Computed values

At the HSEsol level, NiRh4Sr2Sb3 (P-4m2) shows a density of electronic states g(E) within roughly 0.4 eV on either side of the Fermi level of 0.545 states/eV per atom, an electron spin polarization in an energy window around EF of -7.50 % and a largest atomic spin magnetic moment of 0.987 μB.
At the HSE06 hybrid DFT level, a neutral native sulfur interstitial in Cu3BaS3 (Pm-3n) (28-atom cell) shows a density of electronic states g(E) within roughly 0.4 eV on either side of the Fermi level of 0.243 states/eV per atom.
According to HSE06 hybrid DFT, CuCsAs (C2/m) has a density of electronic states g(E) within roughly 0.4 eV on either side of the Fermi level of 0.367 states/eV per atom.
At the BLYP level, IrV2WO8 (Imm2) shows a density of electronic states g(E) within roughly 0.4 eV on either side of the Fermi level of 0.338 states/eV per atom, an electron spin polarization in an energy window around EF of 70.96 % and a largest atomic spin magnetic moment of 1.513 μB.
According to rVV10, SnZn5Ca6 (Immm) has a density of electronic states g(E) within roughly 0.4 eV on either side of the Fermi level of 0.568 states/eV per atom.
At the r2SCAN meta-GGA level, arsenic-site silicon (next to 6 Hf) in ordered Hf0.5Ti0.5As0.5P0.5 (P-6m2) (12.5% Si) shows a density of electronic states g(E) within roughly 0.4 eV on either side of the Fermi level of 0.361 states/eV per atom.
At the AM05 level, Al4GaAu3La2 (C222) shows a density of electronic states g(E) within roughly 0.4 eV on either side of the Fermi level of 0.453 states/eV per atom.
According to r2SCAN+SOC, a neutral silver monovacancy in AgMgF4 (P2_1/c) (24-atom cell) (remark: doubtful: the average over energy may be far from the value at the Fermi level itself, and can even change the other way) has a density of electronic states g(E) within roughly 0.4 eV on either side of the Fermi level of 0.246 states/eV per atom.